Calculated properties

[HISS] near-interface As dangling-bond trap with Al, Ga and In back bonds (one of each) for Al2O3 on As-terminated In0.5Ga0.5As(001), 1.1 Å into the In0.5Ga0.5As from interface 1, the upper As-terminated (001) face of In0.5Ga0.5As against Al2O3, total charge +1, reaction: As-H → bare As + H in a nearby bond (remark: one path at one site in one model; the bonds that change differ from those named; may include a change elsewhere in the stack; not checked against measurements): energy of the transition state relative to the neutral passivated site alone and a hole at the valence edge of In0.5Ga0.5As = 1.46 eV, energy of the final state relative to the neutral passivated site alone and a hole at the valence edge of In0.5Ga0.5As = 0.55 eV